Computed values

| formula | case | theory | h_Sc above the clean-surface top atomic plane [Å] | Δr(Sc) relative to the lattice site [Å] | d_min(Sc–Si) [Å] | Bader effective charge of Sc [e] | maximal displacement magnitude among host atoms [Å] |
|---|---|---|---|---|---|---|---|
| Sc in place of one Zr atom 4.3 Å below the Si-terminated ZrSi2(021) surface | axes c < a < b | rev-vdW-DF2 | -4.32 | 0.01 | 2.70 | 1.32 | 0.03 |